Computed values

baddeleyite (zirconium dioxide), vacancy-chlorine pair (V<sub>O</sub>–Cl<sub>O</sub>), charge 0, spin 1/2, on the O site with 3 Zr at a mean 2.09 Å and the O site with 3 Zr at a mean 2.09 Å, about C1 symmetry, nucleus: Cl with 4 Zr at 2.42 to 3.11 Å and 2 O at 2.69 to 2.71 Å, part of the defect, 2.42 Å from the atom with the most spin
functional: hybrid DFT (HSE06)
remark: the isotropic part lacks core polarization; in a test radical the isotropic part was over 25% off the all-electron value
principal ³⁵Cl hyperfine value (smallest in size): 1.06 MHz
principal ³⁵Cl hyperfine value (middle in size): -3.14 MHz
principal ³⁵Cl hyperfine value (largest in size): -4.37 MHz

α-aluminum oxide (space group R-3c), chlorine-calcium pair (Cl<sub>O</sub>–Ca<sub>Al</sub>), charge +1, spin 1/2, about C1 symmetry, nucleus: Cl with 3 Al at 2.13 to 2.24 Å and 1 Ca at 2.51 Å, part of the defect, 6.03 Å from the atom with the most spin
functional: hybrid DFT (HSE06)
remark: the isotropic part lacks core polarization; in a test radical the isotropic part was over 25% off the all-electron value
principal ³⁵Cl hyperfine value (smallest in size): -0.01 MHz
principal ³⁵Cl hyperfine value (middle in size): -0.04 MHz
principal ³⁵Cl hyperfine value (largest in size): 1.57 MHz